[a mean-field microkinetic model on optB88-vdW//rev-vdW-DF2 (worse than guessing on published processes)] thermal ALD of MoSi₂ on Mo/Si-terminated tetragonal MoSi₂(110) from MoI₄, then SiH₄, doses: 10 Pa for 2 s then 100 Pa for 10 s, with 5 s purges (remark: this model missed its lab check; growth from the precursor alone may be false; self-limited growth): net GPC (Mo, 400 °C) = 5.6 atoms/nm², net GPC (Si, 400 °C) = 11 atoms/nm²
[a mean-field microkinetic model on RPBE//rev-vdW-DF2 (worse than guessing on published processes)] thermal ALD of Mo2N on Mo/N-terminated β-Mo2N(001) from Mo(CO)6, then H2, then NH3, doses: 10 Pa for 2 s then 100 Pa for 10 s then 100 Pa for 10 s, with 5 s purges (remark: this model missed its lab check; the model lacks some of a nitride's states, so a lack of growth may be false; growth from the precursor alone may be false; the model has no sink for the precursor's carbon, so any that stays limits growth; saturation is unsure, as dense layers rebuild the surface; unlimited, CVD-like growth from an endless supply of gas, off the film's composition, with solid Mo2C favoured; the precursor alone deposits more if its residues can form a compound; not yet steady): net GPC (Mo, 200 °C) = 28 atoms/nm², net GPC (N, 200 °C) = 0.11 atoms/nm², net GPC (Mo, 300 °C) = 12 atoms/nm², net GPC (N, 300 °C) = 0.65 atoms/nm², net GPC (Mo, 400 °C) = 5.8 atoms/nm², net GPC (N, 400 °C) = 0.83 atoms/nm²
[a mean-field microkinetic model on RPBE//rev-vdW-DF2 (worse than guessing on published processes)] thermal ALD of Mo₅Si₃ on Si-terminated Mo₅Si₃(110) using MoF₅, SiH₄ and H₂ in sequence, doses: 10 Pa for 2 s then 100 Pa for 10 s then 100 Pa for 10 s, with 5 s purges (remark: this model missed its lab check; growth from the precursor alone may be false; some by-products' volatility is assumed; saturation is unsure, as dense layers rebuild the surface; no growth of Mo5Si3; that may be false, as this functional puts deposition too far uphill): net GPC (Mo, 100 °C) = 0.00 atoms/nm², net GPC (Si, 100 °C) = 0.00 atoms/nm², net GPC (Mo, 200 °C) = 0.00 atoms/nm², net GPC (Si, 200 °C) = 0.00 atoms/nm²